Simulation summary

Within r2SCAN+rVV10 with HSE06 band edges, an indium atom occupying a cadmium lattice site (In_{Cd}) in ordered Hg₀.₅Cd₀.₅S [Pna2₁, No. 33] (in the growth regime where the defect forms most readily) is found to have a ΔE_f(q = +1) with the Fermi energy at the VBM of -1.07 eV and a ΔE_f(q = 0) with the Fermi energy at the VBM of 0.25 eV. Within r2SCAN+rVV10, C₇H₇LaN₂O₈(112̄) surface [P1̄, No. 2] (H (out of H₂O₂) termination above HO (out of H₂O), H (out of H₂O), H, HO₂ (out of H₂O₂) and H) is found to have an occupied surface-state energy relative to the VBM of 0.29 eV and an azimuthally averaged tensile surface stress of 0.2 N/m.